## Sb2SeTe2 (space group P-1), Br incorporated on the Se sublattice (6-fold site), site fraction 1/6
HSE06+D3(BJ) results
remark: doubtful: it includes the strain energy of another functional's geometry
energy of substitution: 0.18 eV

## Ag3AuNi6Sn2 (space group P3m1)
PBEsol results
remark: doubtful
DOS within ~0.4 eV of E_F: 0.891 states/eV per atom

## O2PdRb2(010) slab (space group Cmc21), film thickness 5.6 Å
HSE06 results
mean nearest-neighbour distance: 2.346 Å
separation of the film's two opposite outermost atomic planes: 4.579 Å
closest atom–atom distance: 2.051 Å

## K2HfHF5 (space group Amm2)
rSCAN results
remark: doubtful
hole eff. mass (directional harmonic avg.): 7.709 m0